Computed values

1. SrYIr4 (F-43m), Zr substituting for Y, 1 in 4: mBEEF density of states within about 0.4 eV of the Fermi energy 0.750 states/eV per atom
2. ordered LaNiSb0.5P0.5 (P-6m2, no. 187), Va_P⁰, 24-atom host supercell: r2SCAN density of states within about 0.4 eV of the Fermi energy 0.583 states/eV per atom
3. Co2Ga2Ge(10-10) surface (P-3m1, no. 164), 10.2 Å thick film: HSE06 E_vac − EF 4.57 eV
4. ordered Mg0.25Cd0.5Zn0.25O (Cm, no. 8), Al_Mg (site 1 of 2), substitution level 1/4: rMS-RPBEl (remark: doubtful: it includes the strain energy of another functional's geometry) substitution energy E_sub -1.01 eV
5. Rb2LiVF6 (Fm-3m), Ni substituting for V, 1 in 4: PBEsol+DMFT maximum long-time d-shell magnetic moment in the paramagnetic phase 1.957 Bohr magnetons, max. d-shell μ_inst 2.101 Bohr magnetons
6. Ti3AlO (Cmcm, no. 63), Al_Ti⁰ (15-fold site), 30-atom host supercell: AM05 density of states within about 0.4 eV of the Fermi energy 0.619 states/eV per atom
7. MnAgIn2Se4 (I-42m, no. 121): MACE-MPA-0 (machine-learned potential) K0 35 GPa
8. In4Al3P3As4 (Cm), Pb substituting for In (site 3 of 4), 1 in 12: HSE06 (remark: doubtful) cell spin magnetic moment 0.500 Bohr magnetons, maximum local spin moment 0.074 Bohr magnetons
9. CsTlTeSe2 (C2/m), (010) surface, 8.1 Å film: HSE06 CBM depth below vacuum 3.54 eV
10. ordered Ga0.75Al0.25N (R3m, no. 160): HSEsol+SOC calculated energy band gap 3.39 eV [experiment: Ga0.75Al0.25N (alloy, amorphous): optical gap 4.1 eV (film, from transmission cutoff near 300 nm, UV-visible transmission)]
11. MgCd2Sn2Se5 (Cm, no. 8), Va_Se⁰ (next to 3 Cd and 3 Mg), pure-element reservoirs, 30-atom supercell: r2SCAN defect formation energy 2.86 eV
12. Pt3In (C2/m, no. 12), Pb_In, substitution level 1/8: SCAN+rVV10 density of states within about 0.4 eV of the Fermi energy 0.655 states/eV per atom
13. BiSbSSe2 (P2/m, no. 10): MS1 (remark: doubtful: it includes the strain energy of another functional's geometry) heat of formation -0.25 eV per atom
14. BaSrMgAs2 (Cmc2_1, no. 36): HISS+SOC calculated energy band gap 1.72 eV
15. CsPtF6(11-20) surface (R-3m, no. 166), 8.0 Å thick film: HSE06 E_vac − EF 8.95 eV
16. lanthanum(III) bromide, slab cut parallel to the (0001) plane, approximately 11 Å thick: LDA CBM depth below vacuum 3.61 eV
17. Ga2AlAs2P (F222): PBEsol average distance from P to its 6 nearest neighbors 2.623 Å
18. RbKMgH4 (I4mm), neutral Rb-on-K antisite, 63-atom cell, from the pure elements: r2SCAN+D3(BJ) defect formation energy 0.06 eV
19. RbK2Cu3As2 (R-3m, no. 166), Ge_As, substitution level 1/8: revM11 (remark: doubtful) calculated largest energy gap near the Fermi level 5.308 eV, calculated highest occupied to lowest unoccupied eigenvalue gap 5.308 eV
20. Ag2HgSnSe4 (Pmn2_1, no. 31): HSEsol (remark: doubtful) calculated largest energy gap near the Fermi level 0.336 eV, calculated highest occupied to lowest unoccupied eigenvalue gap 0.336 eV
21. Hf3Si2 (P4/mbm, no. 127), Nb_Si, substitution level 1/12: r2SCAN density of states within about 0.4 eV of the Fermi energy 0.594 states/eV per atom
22. Y8As3Te4Se (R-3m, no. 166), Zr_Y (next to 3 As and 3 Te), substitution level 1/16: r2SCAN density of states within about 0.4 eV of the Fermi energy 0.387 states/eV per atom
23. chalcopyrite zinc silicon diarsenide (I-42d, no. 122), Fe_Si, substitution level 1/8: HSE06 calculated highest occupied to lowest unoccupied eigenvalue gap 0.000 eV, cell spin magnetic moment 4 Bohr magnetons, maximum local spin moment 3.638 Bohr magnetons
24. ordered Sn0.25Ge0.625Si0.125 (Cm, no. 8), Va_Si⁰, 32-atom host supercell: HISS density of states within about 0.4 eV of the Fermi energy 0.140 states/eV per atom